Simulation summary

| crystal | system | functional | remark | result |
|---|---|---|---|---|
| (110) surface of germanium with every outermost atom terminated by a single hydrogen atom | etch step F2(g) → F (on a further Ge) + F (on a further H), with the surface's Ge-Ge and Ge-H parted, which frees HF, with the surface's Ge-Ge formed (the first reaction of F2 near the Ge-Ge back bond of (*Ge)(*GeH)GeF2; once the site has reacted with 1 HF), simulation cell of 1.36 nm² | transition-state theory on r2SCAN+rVV10 | this method missed its lab check on barriers; another bond may react more easily; the saddle may be that of another motion | log10 of the rate of crossing the barrier in s⁻¹ (from the gas at 1 Torr, per free site, 250 °C) 4.8; log10 of the rate of crossing the barrier in s⁻¹ (from the gas at 1 Torr, per free site, 600 °C) 4.7 |
| α-quartz SiO2(10-10) with 7.6 vicinal silanols per nm² | reaction O-H* + Si2Cl6 → O-Si(SiCl3)Cl2* + HCl (first ligand exchange; SiCl3 = trichlorosilyl), in-plane supercell area of 1.31 nm² | transition-state theory on RPBE//r2SCAN+rVV10 | r2SCAN+rVV10 missed its lab check on barriers | log10 of the rate of crossing the barrier in s⁻¹ (from the gas at 1 Torr, per free site, 100 °C) -26.1; log10 of the rate of crossing the barrier in s⁻¹ (from the gas at 1 Torr, per free site, 200 °C) -20.8; log10 of the rate of crossing the barrier in s⁻¹ (from the gas at 1 Torr, per free site, 300 °C) -17.2; log10 of the rate of crossing the barrier in s⁻¹ (from the gas at 1 Torr, per free site, 400 °C) -14.7 |